First-principles data

| Compound | Space group | System | Method | Remark | Result |
|---|---|---|---|---|---|
| amorphous SiO2 with 4.1 OH per nm² | - | band of the twist of CH2 bonded to C and N (mixed with the rock of CH3 bonded to C; 3 modes per cell) at the reacting site after the step O-H* + Hf(NEtMe)4 → O-Hf(NEtMe)3* + HNEtMe, 1.5 nm² cell | r2SCAN+rVV10 | such values missed their lab check in r2SCAN+rVV10; one small patch, and a learned potential made the glass; the product may have lower forms | mean harmonic wavenumber weighted by IR intensity 1322 cm-1 |
| wurtzite GaN | P63mc | B on Ga's site next to a vacancy of Ga, charge -3, C1 symmetry, local vibrational mode: the 3rd highest of 6 found about its light atoms, in a phonon gap | RPBE at r2SCAN's lattice | its lab check passed, but had no case like this; the defect has a further local mode, which wasn't calculated; further local modes may be missing | harmonic vibrational wavenumber 527 cm-1 |
| Si(100)-(2×1) surface made up of H–Si–Si–NH₂ dimers with all NH₂ groups on one side of the row | - | gain peak (mostly the symmetric N-H stretch of NH2 bonded to Hf and Si) in the infrared difference spectrum (after less before, reacting groups only, field normal to the surface, 20 cm-1 line width) of the step N-H* + HfCl4 → N-HfCl3* + HCl, lateral cell size 1.2 nm² | r2SCAN+rVV10 | the product may have lower forms | ω_harm 3404 cm-1 |
| monoclinic hafnium oxide | P2₁/c | silicon–copper defect pair (Si(Hf)–Cuᵢ), charge +1, C1 symmetry, local vibrational mode: the only one, mainly a stretch of O-Si | r²SCAN | its lab check passed, but had no case like this; the structure may be metastable in r2SCAN; may lie within the host's longitudinal optical band | harmonic vibrational wavenumber 848 cm-1; harmonic LVM frequency ω with ³⁰Si instead of ²⁸Si as the defect Si atom 840 cm-1 |
| hydroxylated MgO(111), with 13.1 bridging OH per nm² | - | loss peak (mostly the O-H stretch of OH bonded to three Mg) in the infrared difference spectrum (after less before, reacting groups only, field normal to the surface, 20 cm-1 line width) of the step O-H* + MoO2Cl2 → O-MoO2Cl* + HCl, lateral cell size 0.9 nm² | r2SCAN+rVV10 | such values missed their lab check in r2SCAN+rVV10; the product may have lower forms | ω_harm 3903 cm-1 |
| monoclinic HZO | Pc | vacancy–hydrogen defect pair (V(Hf)–Hᵢ), polar orthorhombic phase, Hf and Zr in alternate (001) planes, charge -3, C1 symmetry, local vibrational mode: the 2nd highest of 2, a bend or wag of H across its bond to O | RPBE at r2SCAN's lattice | - | harmonic vibrational wavenumber 833 cm-1 |
| 2H-molybdenum disulfide | - | chlorine–hydrogen defect pair (Cl(S)–Hᵢ), 2H polytype, at the measured lattice, charge 0, Cs symmetry, local vibrational mode: the 3rd highest of 5, a bend or wag of H across its bonds to Mo and Cl | HSE | - | harmonic vibrational wavenumber 672 cm-1 |
| 4H-silicon carbide | P6₃mc | carbon self-interstitial (Cᵢ), 4H polytype, charge 0, Cs symmetry, local vibrational mode: the 3rd highest of 4, mostly of atoms other than the defect's C | PBEsol at r2SCAN's lattice | the ground state's spin is unsure | harmonic vibrational wavenumber 993 cm-1 |
| (0001)-oriented α-Al₂O₃ with a hydroxylated surface (15.3 bridging OH sites/nm²) | - | band of the rock of CH3 bonded to Si (mixed with the bend of OH bonded to two Al; the higher in wavenumber of 2 such; 4 modes per cell) at the reacting site after the step O-H* + SiMe2(NMe2)2 → O-SiMe2(NMe2)* + HNMe2, lateral cell size 1.4 nm² | r2SCAN+rVV10 | such values missed their lab check in r2SCAN+rVV10; the product may have lower forms | mean harmonic wavenumber weighted by IR intensity 803 cm-1; harmonic vibrational frequency upon H-to-D isotopic substitution 689 cm-1 |
| gaseous OsO3 | - | name: osmium trioxide | ωB97X-D3(BJ) | - | harmonic vibrational frequency of mode 1 of 6 (ascending order) 163 cm-1; harmonic vibrational frequency of mode 2 of 6 (ascending order) 321 cm-1; harmonic vibrational frequency of mode 3 of 6 (ascending order) 322 cm-1; harmonic vibrational frequency of mode 4 of 6 (ascending order) 1049 cm-1; harmonic vibrational frequency of mode 5 of 6 (ascending order) 1049 cm-1; harmonic vibrational frequency of mode 6 of 6 (ascending order) 1101 cm-1 |
| bixbyite indium oxide | Ia3̄ | aluminum–carbon defect pair (Al(In)–C(O)), charge +2, C1 symmetry, local vibrational mode: the 3rd highest of 7 | PBEsol at r2SCAN's lattice | its lab check passed, but had no case like this; the structure may be metastable in r2SCAN | harmonic vibrational wavenumber 793 cm-1 |
| 2H-tungsten diselenide | - | phosphorus–vacancy defect pair (P(Se)–V(Se)), 2H polytype, at the measured lattice, charge 0, C3v symmetry, local vibrational mode: the highest of 2 | HSE | - | harmonic vibrational wavenumber 401 cm-1 |
| gaseous NH2Cl⁺ | - | doublet, cation of: chloroamine | ωB97X-D3(BJ) | - | harmonic vibrational frequency of mode 1 of 6 (ascending order) 598 cm-1; harmonic vibrational frequency of mode 2 of 6 (ascending order) 1011 cm-1; harmonic vibrational frequency of mode 3 of 6 (ascending order) 1102 cm-1; harmonic vibrational frequency of mode 4 of 6 (ascending order) 1599 cm-1; harmonic vibrational frequency of mode 5 of 6 (ascending order) 3438 cm-1; harmonic vibrational frequency of mode 6 of 6 (ascending order) 3575 cm-1 |
| β-Si3N4 | P63/m | N on Si's site, charge +2, Cs symmetry, local vibrational mode: the highest of 4 | HSE06 at r2SCAN's lattice | - | harmonic vibrational wavenumber 1260 cm-1 |
| gaseous RuI(CO) | - | name: carbonyliodoruthenium | ωB97X-D3(BJ) | a ground state's spin is unsure | harmonic vibrational frequency of mode 1 of 6 (ascending order) 14 cm-1; harmonic vibrational frequency of mode 2 of 6 (ascending order) 216 cm-1; harmonic vibrational frequency of mode 3 of 6 (ascending order) 376 cm-1; harmonic vibrational frequency of mode 4 of 6 (ascending order) 379 cm-1; harmonic vibrational frequency of mode 5 of 6 (ascending order) 453 cm-1; harmonic vibrational frequency of mode 6 of 6 (ascending order) 2147 cm-1 |
| gaseous InHF2⁺ | - | doublet, rearranged, cation of: difluorohydridoindium | ωB97X-D3(BJ) | - | harmonic vibrational frequency of mode 1 of 6 (ascending order) 73 cm-1; harmonic vibrational frequency of mode 2 of 6 (ascending order) 232 cm-1; harmonic vibrational frequency of mode 3 of 6 (ascending order) 283 cm-1; harmonic vibrational frequency of mode 4 of 6 (ascending order) 428 cm-1; harmonic vibrational frequency of mode 5 of 6 (ascending order) 618 cm-1; harmonic vibrational frequency of mode 6 of 6 (ascending order) 3912 cm-1 |
| gaseous NiHI⁺ | - | doublet, rearranged, cation of: hydridoiodonickel | ωB97X-D3(BJ) | - | harmonic vibrational frequency of mode 1 of 3 (ascending order) 205 cm-1; harmonic vibrational frequency of mode 2 of 3 (ascending order) 462 cm-1; harmonic vibrational frequency of mode 3 of 3 (ascending order) 2340 cm-1 |
| (OH + H)/AlN(101̄0) at full coverage (one OH atop each surface Al, one H atop each surface N) | - | band of the torsion of OH bonded to Al (6 modes per cell), lateral cell size 0.9 nm² | r2SCAN+rVV10 | less sure, as it couples to atoms that were held | mean harmonic wavenumber weighted by IR intensity 512 cm-1; harmonic vibrational frequency upon H-to-D isotopic substitution 375 cm-1 |
| gaseous MoO2Br | - | name: bromodioxomolybdenum | ωB97X-D3(BJ) | - | harmonic vibrational frequency of mode 1 of 6 (ascending order) 108 cm-1; harmonic vibrational frequency of mode 2 of 6 (ascending order) 150 cm-1; harmonic vibrational frequency of mode 3 of 6 (ascending order) 271 cm-1; harmonic vibrational frequency of mode 4 of 6 (ascending order) 390 cm-1; harmonic vibrational frequency of mode 5 of 6 (ascending order) 1032 cm-1; harmonic vibrational frequency of mode 6 of 6 (ascending order) 1088 cm-1 |
| cubic carbon | Fd3̄m | carbon–hydrogen defect pair (Cᵢ–Hᵢ), charge +1, Cs symmetry, local vibrational mode: the 4th highest of 6 found about its light atoms, a bend or wag of H across its bond to C | r²SCAN | - | harmonic vibrational wavenumber 1741 cm-1 |
| Ge(100)-(2×1):H with one H bonded to each Ge of every dimer | - | band of the C-H stretch of CH2 bonded to C and N (the higher in wavenumber of 2 such; one mode per cell) at the reacting site after the step Ge-H* + Hf(NEtMe)4 → Ge-Hf(NEtMe)3* + HNEtMe, lateral cell size 1.3 nm² | GGA-PBEsol | the product may have lower forms | ω_harm 2969 cm-1 |
| monoclinic zirconia | - | silicon–hydrogen defect pair (Si(Zr)–Hᵢ), charge -1, C1 symmetry, local vibrational mode: the 4th highest of 6, a bend or wag of H across its bond to Si | r²SCAN | its lab check passed, but had no case like this | harmonic vibrational wavenumber 916 cm-1; harmonic LVM frequency ω with ³⁰Si instead of ²⁸Si as the defect Si atom 908 cm-1; harmonic wavenumber after ¹⁶O → ¹⁸O isotopic substitution of one oxygen atom 1.63 Å from the defect's silicon 908 cm-1 |
| gaseous COF2 | - | name: carbonyl fluoride | ωB97X-D3(BJ) | - | harmonic vibrational frequency of mode 1 of 6 (ascending order) 582 cm-1; harmonic vibrational frequency of mode 2 of 6 (ascending order) 624 cm-1; harmonic vibrational frequency of mode 3 of 6 (ascending order) 791 cm-1; harmonic vibrational frequency of mode 4 of 6 (ascending order) 989 cm-1; harmonic vibrational frequency of mode 5 of 6 (ascending order) 1271 cm-1; harmonic vibrational frequency of mode 6 of 6 (ascending order) 1997 cm-1 |